Ti4PN2S (P-6m2) | DFT-r2SCAN | Im ε_inter at ħω = 0.5 eV: 34 | Im ε_inter at ħω = 0.75 eV: 37 | Im ε_inter at ħω = 1 eV: 32 | Im ε_inter at ħω = 1.25 eV: 34 | Im ε_inter at ħω = 1.5 eV: 30 | Im ε_inter at ħω = 2 eV: 19
yttrium copper silver phosphide YCu2AgP2 (P-3m1) | DFT-r2SCAN | Im ε_inter at ħω = 0.5 eV: 0.31 | Im ε_inter at ħω = 0.75 eV: 4.8 | Im ε_inter at ħω = 1 eV: 12 | Im ε_inter at ħω = 1.25 eV: 14 | Im ε_inter at ħω = 1.5 eV: 17 | Im ε_inter at ħω = 2 eV: 18
Sc-Rh-Cu-Al compound Sc4RhCu2Al (R-3m) | DFT-r2SCAN | Im ε_inter at ħω = 0.5 eV: 67 | Im ε_inter at ħω = 0.75 eV: 51 | Im ε_inter at ħω = 1 eV: 28 | Im ε_inter at ħω = 1.25 eV: 19 | Im ε_inter at ħω = 1.5 eV: 16 | Im ε_inter at ħω = 2 eV: 13
Sc-Rh-Ir compound Sc2RhIr (Fm-3m) | DFT-r2SCAN | Im ε_inter at ħω = 3 eV: 6.8 | Im ε_inter at ħω = 5 eV: 17
Sr-Au-In compound Sr2Au15In2 (R-3m) | DFT-r2SCAN | Im ε_inter at ħω = 3 eV: 8.5 | Im ε_inter at ħω = 5 eV: 4.7
Sc-Mg-In compound Sc3MgIn4 (I4/mmm) | DFT-r2SCAN | Im ε_inter at ħω = 3 eV: 15 | Im ε_inter at ħω = 5 eV: 9.0
Nb-V-Pt compound Nb3V8Pt (R3m) | DFT-r2SCAN | Im ε_inter at ħω = 0.5 eV: 79 | Im ε_inter at ħω = 0.75 eV: 62 | Im ε_inter at ħω = 1 eV: 54 | Im ε_inter at ħω = 1.25 eV: 52 | Im ε_inter at ħω = 1.5 eV: 40 | Im ε_inter at ħω = 2 eV: 34
yttrium magnesium rhodium boride Y2MgRh5B2 (P4/mbm) | DFT-r2SCAN | Im ε_inter at ħω = 3 eV: 11 | Im ε_inter at ħω = 5 eV: 9.6